Formula; Symmetry; Case; lab value; Theory; Remark; Result
Cs4Au2Cu2TeSe2S; P1; -; -; HSE06; -; atomic volume 40.3 Å3/atom
CGe2Si2; Cm; -; -; HISS; -; electronic DOS in a window of about ±0.4 eV centered on the Fermi energy 0.007 states/eV per atom
MgPSn(100) surface; P4/nmm; 4.4 Å slab; -; r²SCAN+SOC; doubtful; electronic DOS in a window of about ±0.2 eV centered on the Fermi energy 0.198 states/eV per atom
B2CNi2Sc; I4/mmm; -; band gap 0 eV (a metal, no gap); HSE06; -; calculated bandgap 0.00 eV
In2Ga2P3As; Cm; (010) surface, 4.0 Å film; -; PBEsol; -; surface formation energy 0.54 J/m^2
Co3GeTi2; P63/mmc; arsenic substituting for germanium, site fraction 1/6; -; HSE06; -; electronic DOS in a window of about ±0.4 eV centered on the Fermi energy 0.588 states/eV per atom
HgPb2Sr4; R-3m; scandium substituting for strontium (7-fold site), site fraction 1/16; -; PBE0; -; largest local magnetic moment (spin contribution) 0.175 Bohr magnetons
AlGe2La; -; film, in (001) orientation,, approximately 7 Å thick, indexed in the ordered unit cell, with Cu on the outermost Al sites; -; vdW-DF-C09; doubtful; E_vac − E_F 3.91 eV